First-principles data

Calculations on orthorhombic HfTaMoNb2C5 in Imm2 with LAK yield a density of states within about 0.4 eV of the Fermi level of 0.351 states/eV per atom.
Calculations on a neutral Ga-on-Sb antisite (next to 2 Ga and 2 In) in InGa2Sb3 in Cm (30-atom cell, from the pure elements) with PET-OMat-S (machine-learned potential) yield a formation energy of 0.94 eV.
With PET-OMat-S+D3(BJ) (machine-learned potential), we obtain for monoclinic CdZnCl4 in P2/m a lowest optical phonon at the zone centre (negative if imaginary) of 53.58 cm⁻¹.
Calculations on L12 CuAu3 (111) (4.6 Å film) with PBE yield a work function of 5.39 eV.
Calculations on a neutral Si-on-Ta antisite (Si_Ta) (8-fold site) in Mn5Si3-type Ta5Si3 (32-atom cell) with PBE yield a density of states within about 0.4 eV of the Fermi level of 0.625 states/eV per atom.
With PBEsol, we obtain for rhombohedral YLuO3 in R3c (remark: doubtful) a hole mass (harmonic mean over directions) of 1.835 m_e.
With revPBE, we obtain for the (001) surface of C49 TiSi2 in Cmcm (3.5 Å film) a density of states within about 0.2 eV of the Fermi level of 0.677 states/eV per atom.
Calculations on a neutral Se-on-S antisite (Se_S) in a sheet of Ga2SeS (48-atom cell) with PBE yield an ionization energy of 5.49 eV.
With PBEsol, we obtain for tetragonal InBi (001) in P4/nmm (9.7 Å film) a mean distance to the nearest neighbour of 3.051 Å, a distance between the film's outermost nuclei of 8.506 Å and a shortest distance between two atoms of 3.029 Å.
With PBEsol, we obtain for Ba2PCl in R-3m a calculated band gap of 1.04 eV.
Calculations on the (11-20) surface of Ca2NCl in R-3m (5.4 Å film) with PBEsol yield an electron affinity of 2.13 eV.
With r²SCAN+rVV10, we obtain for P substituting for Ge (site 3 of 5) in SnGe in Imm2 (1 in 15) (remark: doubtful: it includes the strain energy of another functional's geometry) a substitution energy of 0.40 eV.
With PBEsol, we obtain for trigonal InGaPAs (11-20) in P3m1 (6.1 Å film) an electron affinity of 4.43 eV.
With SevenNet-0 (machine-learned potential), we obtain for cubic Ba4ZrPb3O12 in Im-3m a shear modulus (Hill average) of 63.70 GPa, a Young's modulus (Hill average) of 159.4 GPa, a highest zone-centre vibration of the computed cell of 665.3 cm⁻¹, an energy of mixing from BaZrO3 and BaPbO3 in the Pm-3m structure of -2.888 meV/atom, a Poisson's ratio (Hill average) of 0.252 and a longitudinal speed of sound in a polycrystal of 5.082 km/s.
Calculations on tetragonal CuIn2PS2 (100) in I-4m2 (6.0 Å film) with PBEsol (remark: doubtful) yield a work function of 4.58 eV.
Calculations on wurtzite BP (10-10) (8.3 Å film) with TPSS (remark: doubtful: it includes the strain energy of another functional's geometry) yield a surface energy of 1.42 J/m2.